DFT results

Crystal, Space group, Method, Cell volume per atom [Å3/atom]
Hg2Mg4S2Te3Se, "Cm, #8", PET-OMAD-S (machine-learned potential), 28.9